According to GGA-PBEsol, the Nb4VGa3 (101) surface (space group I4/mcm, #140) (thickness t = 11.1 Å) has a N(E) within ~0.2 eV of E_F of 0.893 states/eV per atom.
At the GGA-PBEsol level, a neutral Si_{Co} center (next to 3 Ge, 8 Ni and 2 Si) in ordered CoNi3Si0.5Ge1.5 (space group Pm, #6) (24 atoms per supercell) shows a N(E) within ~0.4 eV of E_F of 0.496 states/eV per atom.
According to HISS, NbWMo2 (space group F-43m, #216) has a N(E) within ~0.2 eV of E_F of 0.326 states/eV per atom and an average electron speed at the Fermi level of 9.364 10⁵ m/s.
At the MS1 level, Br substituting for S in Pt2SSeTe2 (space group P-3m1) (1 in 6) (remark: doubtful: it includes the strain energy of another functional's geometry) shows an energy of substitution of 0.5 eV.
At the HISS level, the Ca3YZr2N6 (010) surface (space group C2/m, #12) (thickness t = 10.0 Å) shows a N(E) within ~0.2 eV of E_F of 0.354 states/eV per atom.
At the GGA-PBEsol level, BaSr2CrF8 (space group P-1, #2) shows a magnetic moment of 0.3 μ_B/atom.
At the r²SCAN+rVV10 level, a neutral Al-on-Sn antisite (4-fold site) in La2Ir4AlSn3 (space group P-4m2) (30-atom cell, from the pure elements) (remark: doubtful: it includes the strain energy of another functional's geometry) shows a formation energy E_f of -0.5 eV.
According to GGA-PBEsol, the (110) surface of Mn2Fe3Co2 (space group C2/m) (7.6 Å film) has a surface energy of 3.1 J/m^2.
According to r²SCAN, a neutral Vac_{Co} center (next to 4 Co and 8 Pt) in Co3Pt5 (space group Cmmm, #65) (32 atoms per supercell) has a N(E) within ~0.4 eV of E_F of 0.781 states/eV per atom, a degree of spin polarisation around E_F of -36.31 %, a total spin moment per cell of 30.78 Bohr magnetons and a largest local magnetic moment (spin contribution) of 2.267 Bohr magnetons.
At the BEEF-vdW level, a neutral W-on-Co antisite (next to 2 Co, 6 Rh, 2 Ti and 2 W) in TiWRh3Co3 (space group P-4m2) (32-atom cell, from the pure elements) (remark: doubtful: it includes the strain energy of another functional's geometry) shows a formation energy E_f of 1.3 eV.
At the r²SCAN+D3(BJ) level, a Cd_{Sn} center (10-fold site) in Ti7Sn4 (space group C2/m, #12) (sublattice concentration 1/12) shows a N(E) within ~0.4 eV of E_F of 0.951 states/eV per atom.
According to PBEsol+SOC, MgFeAlO4 (space group Imma, #74) has a largest local magnetic moment (spin contribution) of 3.914 Bohr magnetons and a max. abs. orbital moment on a single atom of 0.018 Bohr magnetons.
According to HSE, PbInGaO4 (space group Imma, #74) has a mean interatomic distance between gallium and its 6 nearest neighbouring atoms of 2.029 Å.
At the HSE level, the MgCd2SSe2 (100) surface (space group Cmc21, #36) (thickness t = 12.6 Å) shows an electron affinity of 3.9 eV.
At the HISS level, a neutral Mg_{i} center in SrMg6Zn4 (space group P-6m2, #187) (33 atoms per supercell) shows a N(E) within ~0.4 eV of E_F of 0.304 states/eV per atom.
At the r²SCAN+SOC level, the (100) surface of Ti4MoN4 (space group I4/m) (9.9 Å film) (remark: doubtful: it includes the strain energy of another functional's geometry) shows a surface energy of 2.4 J/m^2.
At the LAK level, the (100) surface of Rb2SrSn2Se4 (space group C2/m) (7.9 Å film) shows an electron affinity of 3.0 eV.
According to HSE, the ordered Ga0.6Al0.4Sb (100) surface (space group C2, #5) (thickness t = 19.4 Å) has an electron affinity of 4.1 eV.
At the MACE-MPA-0+D3(BJ) (machine-learned potential) level, a Cl_{Te} center (site 2 of 4) in Cd3STe2 (space group P1, #1) (sublattice concentration 1/8) shows an energy of substitution of -0.9 eV.
At the GGA-PBEsol level, the Mg2PtSn (110) surface (space group P4/mmm, #123) (thickness t = 8.9 Å) (remark: doubtful) shows a N(E) within ~0.2 eV of E_F of 0.440 states/eV per atom.
According to PET-MAD-S 1.6 (machine-learned potential), Sr2PtSn6 (space group P-3m1, #164) has a G_VRH of 16.17 GPa, an isotropic Young's modulus in the Voigt–Reuss–Hill (VRH) scheme of 42.90 GPa, a C11 of 54.88 GPa, a C12 of 24.57 GPa, a C13 of 34.93 GPa and a C33 of 88.98 GPa.
At the MACE-MPA-0 (machine-learned potential) level, Fe2Al (space group P-3m1, #164) shows a B_0 of 178 GPa.
At the GGA-PBEsol level, the (100) surface of CoNi2Al4 (space group C2/m) (8.8 Å film) shows a calculated energy band gap of 0.0 eV.
According to HSE, the L12 Fe3Ga (311) surface (thickness t = 5.4 Å) has a N(E) within ~0.2 eV of E_F of 0.298 states/eV per atom, a degree of spin polarisation around E_F of -24.46 % and a largest local magnetic moment (spin contribution) of 3.255 Bohr magnetons.
According to r²SCAN, a (11-20)-oriented slab of TiMoC (approximately 8 Å thick, with Al on the outermost Ti sites) has a N(E) within ~0.2 eV of E_F of 0.732 states/eV per atom.
According to GGA-PBEsol, Mg2Pd3Sb (space group P-3m1, #164) has a N(E) within ~0.2 eV of E_F of 0.359 states/eV per atom, a G_VRH of 35.71 GPa, an isotropic Young's modulus in the Voigt–Reuss–Hill (VRH) scheme of 97.16 GPa, a C11 of 182.4 GPa, a C12 of 84.88 GPa and a C13 of 76.82 GPa.
At the HSE level, Mg2Ni3Si (space group R-3m) shows a N(E) within ~0.4 eV of E_F of 0.268 states/eV per atom.
At the HSE level, IrGe4 (space group C2/c, #15) shows a N(E) within ~0.4 eV of E_F of 0.256 states/eV per atom.
According to vdW-DF3-opt1, the (100) surface of K2HgGeSe4 (space group I-42m) (4.0 Å film) has an ionization potential (IP) of 5.4 eV.
At the SG4 level, the TiNb2Mo (110) surface (space group Fm-3m, #225) (thickness t = 9.1 Å) (remark: doubtful: it includes the strain energy of another functional's geometry) shows a surface energy of 2.4 J/m^2.
According to GGA-PBEsol, In3B2PAs4 (space group Imm2, #44) has a N(E) within ~0.2 eV of E_F of 0.083 states/eV per atom.
According to BEEF-vdW, a (110) film of Ni4Zn (about 12 Å thick ({210} on the underlying cubic axes)) has a magnetic moment of 0.3 μ_B/atom.